crystal; symmetry; functional; phonon thermal conductivity κph in the direction where it is highest, from the Boltzmann equation with r2SCAN at room temperature [W/(m K)]
Ga4CaO7; C2/c; r2SCAN; 9.54